Calculated properties

- C₅H₁₃Cl₃N₂Zn (P2₁, #4): rVV10 (remark: doubtful) hole mass (harmonic mean over directions) 3.300 m_e
- CdSnMg₂Se₄ (C2/m, #12), +0.75% (010) biaxial strain: GGA-PBEsol volume 22.6 Å³/atom